Simulation summary

Task: estimate the r²SCAN result for a Be substitutional adjacent to a C interstitial (Be_C–C_i) in diamond (C) (remark: Be_C–C_i(0) has rearranged away from the named sites).
Answer: metastable (+/0) thermodynamic transition level above the valence band edge 2.37 eV and metastable (0/−) thermodynamic transition level above the valence band edge 3.66 eV

Task: estimate the r²SCAN result for a V4MoFe(1 1 0) slab (P4/mmm, tetragonal) (outermost layer V4MoFe, subsurface V4MoFe).
Answer: outward displacement of the outermost V atoms relative to the slab centre -0.05 Å, outward displacement of the outermost Mo atoms relative to the slab centre 0.04 Å and outward displacement of the outermost Fe atoms relative to the slab centre -0.17 Å

Q: What does r²SCAN give for a CsSb(PO4)2(10-10) slab (P-3, trigonal) (outermost layer O (out of PO2), subsurface PO (out of PO2) and O, from the bulk band edges)?
A: The E_vac − E_VBM is 8.41 eV.

Q: What does r2SCAN+rVV10 with HSE06 band edges give for Te on Sb's site in YSbSe3 (P21/m) (in the growth that favours it most)?
A: The charge-state +1 formation energy (E_F at the VB maximum) is 0.36 eV, the charge-state 0 formation energy (E_F at the VB maximum) is 1.00 eV and the charge-state -1 formation energy (E_F at the VB maximum) is 1.66 eV.